Simulation summary

* Cd4MgTe5 [I-4m2], (001) plane strained biaxially by -2%: optB88-vdW calculated band-gap energy 0.82 eV